Calculated properties

According to r2SCAN meta-GGA, Ga3AlP2Sb2 (Amm2) has a hole mass (harmonic mean over directions) of 0.157 m_e.